DFT results

Calculations on AgAu2Sn in Pmm2 (+3.6% uniaxial strain along [010]) with PET-OMat-S (machine-learned potential) yield a strain energy E_s of 2.789 meV/atom and a uniaxial tensile stress (negative in compression) of 0.806 GPa.